LAK on r2SCAN geometries predicts that an O atom (bonded to 2 Ga and 1 Zn; 3.05 Å from the defect) at an O vacancy (charge 0; the missing O was bonded to 2 In and 2 Zn; nearest metals In at 1.7 Å, Zn at 1.8 Å, In at 2.4 Å, Ga at 3.0 Å and Zn at 3.5 Å) in amorphous InGaZnO₄ (remark: such values missed their lab check; a learned potential made the glass; includes a lasting rearrangement of the glass) has a C_Q(¹⁷O) of 4.01 MHz.
rev-vdW-DF2 gives the reaction Mo(N(CH3)2)4* + O* → Mo(CH3NCH2)(N(CH3)2)3* + OH* on Mo(321) (remark: this method missed its lab check) an Ea relative to separately adsorbed reactants of 0.99 eV.